HSE run on NiRhCoAl in Pmmm, no. 47 (remark: doubtful: it relaxed to a cell whose proportions differ from the given one's by over 8%) finished: frequency of the lowest Γ-point optical mode (negative values denote imaginary frequencies) = 158.7 1/cm
CHGNet 0.3.0+D3(BJ) (machine-learned potential) run on ordered NbOI0.5Br1.5 in P1, no. 1 finished: frequency of the lowest Γ-point optical mode (negative values denote imaginary frequencies) = 24.11 1/cm
MACE-MPA-0 (machine-learned potential) run on TiSc2O5 in Cmc2_1, no. 36 finished: frequency of the lowest Γ-point optical mode (negative values denote imaginary frequencies) = 24.36 1/cm
MEAM (force field) run on L11 PtCu in R-3m, +4.5% biaxial strain in the (11-20) plane finished: frequency of the lowest Γ-point optical mode (negative values denote imaginary frequencies) = 77.04 1/cm
HSE run on V6N in P-31m, no. 162, at the lattice parameters of Mn6N finished: frequency of the lowest Γ-point optical mode (negative values denote imaginary frequencies) = -265.4 1/cm
GGA-PBEsol run on ZnLiCsSe2 in I-4m2, no. 119, at the lattice parameters of CsLiZnS2 finished: frequency of the lowest Γ-point optical mode (negative values denote imaginary frequencies) = 81.22 1/cm, average high-frequency dielectric constant = 5.709, direction-averaged n(0) = 2.389, extraordinary minus ordinary refractive index = -0.107
r²SCAN run on PbCO2Cl in C2/m, +2% biaxial strain in the (010) plane, other dimensions held finished: frequency of the lowest Γ-point optical mode (negative values denote imaginary frequencies) = 33.79 1/cm, average high-frequency dielectric constant = 4.045, direction-averaged n(0) = 2.011
PET-OMat-S+D3(BJ) (machine-learned potential) run on tetracyanoethylene in P2_1/c, no. 14 finished: frequency of the lowest Γ-point optical mode (negative values denote imaginary frequencies) = 43.59 1/cm